Crystal & Space group & System & Theory & Remark & Result \\
\hline
ordered Sc₀.₂₅Ga₀.₇₅N & Cm, No. 8 & copper at an interstitial site (Cuᵢ) & a hydrogen-like model (on r²SCAN's band mass) & a hydrogen-like estimate & defect's donor level, below the conduction-band bottom 0.03 eV \\
monoclinic PdSe₂ & - & - & r²SCANh & - & magnetic moment 0.0 μB/atom \\